Computed values

## rhombohedral As4 Ga4 S1 Zn1 in R3m
DFT-HSE06 results
smallest HSE06 direct gap between the first and second conduction bands near the band edge (up to 5 eV): 0.18 eV

## rhombohedral Al1 Ge1 Te1 in R-3m
DFT-HSE06 results
smallest HSE06 direct gap between the first and second conduction bands near the band edge (up to 5 eV): 0.46 eV